Crystal	Symmetry	Method	Result
intermetallic Y$_4$Ga$_6$Al$_7$	Im$\bar{3}$m	DFT-r2SCAN	elastic stiffness C11 113 GPa; elastic stiffness C12 62.2 GPa; elastic stiffness C44 44.1 GPa
Na$_2$CoMn$_2$S$_6$ (sodium cobalt manganese sulfide)	C2/m	DFT-r2SCAN	electric field gradient V$_{zz}$ at Na -0.70 ×10²¹ V/m²; sodium electric field gradient (EFG) asymmetry parameter 0.13; magnitude of C$_Q$(Na) 1.76 MHz; highest-frequency Na NQR line 0.884 MHz; electric field gradient V$_{zz}$ at Co 0.77 ×10²¹ V/m²; cobalt electric field gradient (EFG) asymmetry parameter 0.91
CoAs$_2$ (cobalt arsenide)	Pbca	r²SCAN + SOC	spin splitting ΔE$_{VB}$ 0.00 meV; linear spin-splitting coefficient for holes 0.00 eV Å; energy separation of the spin-split conduction bands 0.00 meV; spin-splitting parameter α of the conduction band 0.00 eV Å
intermetallic V$_4$MnFe	C2/m	DFT-r2SCAN	magnetization M 0.0 μB/atom